| formula | symmetry | functional | result | expt. |
|---|---|---|---|---|
| V2O5 (divanadium pentoxide) | P2_1/c, monoclinic | r²SCAN+rVV10 shifted to the HSE06 gap | nb(589 nm) 2.14; 589 nm refractive index along an indicatrix axis inclined at 45° to a 2.21; refractive index at 589 nm at 21° to the c axis 2.30 | V2O5 (Pmmn): refractive index 2.42 |
| HgCd(SeCN)4 | I-4 | r²SCAN shifted to the HSE06 gap | no(589 nm) 2.17; refractive index along the c axis at 589 nm 1.95 | - |
| Ca2TiVO6 | P2_1/m, monoclinic | r²SCAN+U shifted to the HSE06 gap | nb(589 nm) 2.38; refractive index at 589 nm at 10° to the c axis 2.42; 589 nm refractive index along an indicatrix axis inclined at 11° to a 2.48 | - |
| LiTlMnBr4 | I-4, tetragonal | r²SCAN+U+rVV10 shifted to the HSE06 gap | no(589 nm) 1.96; refractive index along the c axis at 589 nm 1.89 | - |
| C34H20F4O2 | P-1, triclinic | r²SCAN+rVV10 shifted to the HSE06 gap | 589 nm refractive index along an indicatrix axis inclined at 9° to a 1.78; principal refractive index at 589 nm (45° from b) 2.30; refractive index at 589 nm at 21° to the c axis 2.30 | - |
| Li2CdSnBr6 | R3, rhombohedral | r²SCAN+rVV10 shifted to the HSE06 gap | no(589 nm) 2.20; refractive index along the c axis at 589 nm 2.18 | - |
| Ba2EuI6 | P-62m, hexagonal | r²SCAN+rVV10 shifted to the HSE06 gap | no(589 nm) 2.03; refractive index along the c axis at 589 nm 2.01 | - |
| C12H18Au2CuN6 | P2_1, monoclinic | r²SCAN+rVV10 shifted to the HSE06 gap | RI at 589 nm (close to the ab-plane normal) 1.72; nb(589 nm) 1.79; 589 nm refractive index along an indicatrix axis inclined at 3° to a 1.85 | - |